DFT results

Q: What does HSE give for Hf_Ca in Ca₂YAu₂AgIn₃ (Cm) (1 in every 6 substituted)?
A: The substitution energy E_sub is 0.71 eV.

Q: What does HSE give for As_Ge in IrNiGe₂Si₂ (R3̄m) (1 in every 8 substituted)?
A: The substitution energy E_sub is 0.00 eV.

Task: estimate the HSE result for Ti_Sc (site 1 of 3) in YSc₃Cu₄ (P4/mmm) (1 in every 12 substituted).
Answer: substitution energy E_sub 0.89 eV

Q: What does GAM give for In_Sn in ordered Pb₄SnS₂.₅Se₂.₅ (P1̄) (1 in every 4 substituted) (remark: doubtful: it includes the strain energy of another functional's geometry)?
A: The substitution energy E_sub is 0.47 eV.

Q: What does WC give for Al_Li in LiNi₂P₂ (I4/mmm) (1 in every 5 substituted) (remark: doubtful: it includes the strain energy of another functional's geometry)?
A: The substitution energy E_sub is 1.37 eV.

Task: estimate the PET-OMAD-S (machine-learned potential) result for Al_Cd in BeCdSi₂As₄ (I4̄) (1 in every 4 substituted).
Answer: substitution energy E_sub -0.48 eV

Task: estimate the vdW-DF-cx result for P_Te in CuCo₂Te₄ (I4₁/amd) (1 in every 16 substituted) (remark: doubtful: it includes the strain energy of another functional's geometry).
Answer: substitution energy E_sub 0.02 eV

Task: estimate the MACE-MPA-0 (machine-learned potential) result for Hf_Nb (next to 2 As and 4 P) in ordered Ta₀.₅Nb₀.₅As₀.₅P₀.₅ (P1) (1 in every 12 substituted).
Answer: substitution energy E_sub -0.53 eV

Task: estimate the rVV10 result for Ag substituting for Ni in MgNi2Sb (Fm-3m) (1 in 16) (remark: doubtful: it includes the strain energy of another functional's geometry).
Answer: substitution energy E_sub 0.89 eV

Q: What does r2SCAN+D3(BJ) give for F_O in Cs₄PtO₄ (I4/m) (1 in every 16 substituted) (remark: doubtful: it includes the strain energy of another functional's geometry)?
A: The substitution energy E_sub is -2.39 eV.

Q: What does PET-MAD-S 1.6 (machine-learned potential) give for B substituting for C (site 2 of 6) in Al4Hf2ZrC6 (R3m) (1 in 24)?
A: The substitution energy E_sub is 2.51 eV.

Task: estimate the GGA-PBEsol result for P substituting for Se in Cu2PdGeSe4 (I-42m) (1 in 16).
Answer: substitution energy E_sub 0.32 eV

Task: estimate the HSE result for Cd_Zn in CaZnTeO₅ (C2/c) (1 in every 4 substituted).
Answer: substitution energy E_sub 1.50 eV

Q: What does rev-vdW-DF2 give for Si substituting for As in Ta4AuC2As (P-6m2) (1 in 4) (remark: doubtful: it includes the strain energy of another functional's geometry)?
A: The substitution energy E_sub is 0.26 eV.

Task: estimate the HSE result for N substituting for F in Sr5Pb3F (Fmmm) (1 in 4).
Answer: substitution energy E_sub 6.35 eV

Task: estimate the OFR2 result for Pb_In in MgRh₃In₂ (P4/mmm) (1 in every 8 substituted) (remark: doubtful: it includes the strain energy of another functional's geometry).
Answer: substitution energy E_sub 1.16 eV